Simulation summary

crystal; symmetry; case; theory; ε⊥ (normal to the (11-20) plane) [%]
Cd5ZnTe6; P3m1; +2.25% biaxial strain in the (11-20) plane; LDA; -2.100